DFT results

[DFT-HSE06] TiWO3 in C2/m, (100) surface, 20.8 Å film (remark: doubtful: it includes the strain energy of another functional's geometry): surface energy = 1.06 J/m2